r2SCAN molecular dynamics run on initially bare Si(100), with buckled dimers (p(2×2)), then modified (added Br: 5.1 per nm²), recoil ejection of Br from the surface, kick along the outward normal to the Br atom, which has 1 Br-Si bond to the surface and is outermost, 1.18 nm² cell at 0 K, one trajectory after a recoil of 4.966 eV finished: strongest attractive force pulling the bromine atom back towards the surface = 2.36 eV/Å, bromine height increase Δh at peak force = 0.71 Å, angle between the flight direction and the surface normal as the Br comes clear = 16 °, tangential kinetic energy of the bromine atom as it breaks free of the surface = 0.05 eV, slab KE as Br clears the surface = 0.44 eV, maximum atomic displacement in the slab as the Br atom clears the surface = 0.65 Å